We ran PBEsol on ilmenite-type zinc metastannate (+1% (10-10) biaxial strain) and found that its strain energy per atom is 1.405 meV per atom and its average in-plane normal stress (+ tensile, − compressive) is 2.148 GPa.